DFT results

r2SCAN+rVV10 predicts that tetragonal Rb2BaGeTe4 in I-42m has a density ρ of 4.82 g/cm^3, an energy relative to competing phases of 39 meV/atom and an atomisation energy per atom of 3.32 eV per atom.

r2SCAN gives Ca4Al5O10(AsO4) in Cm a density ρ of 3.21 g/cm^3, an energy relative to competing phases of 33 meV/atom and an atomisation energy per atom of 5.94 eV per atom.

r2SCAN gives orthorhombic MgZr2N3 in Immm a density ρ of 5.95 g/cm^3, an energy relative to competing phases of 19 meV/atom, an atomisation energy per atom of 6.30 eV per atom and a N(EF) of 0.20 per eV per atom.

When AlN (P63mc) is measured, the density is 3.3 g/cm³ (ceramic, AlN > 97%) and the cohesive energy is 5.76 eV per atom (heats of formation). r2SCAN gives AlN in P3m1 a density ρ of 3.27 g/cm^3, an energy relative to competing phases of 14 meV/atom and an atomisation energy per atom of 5.82 eV per atom.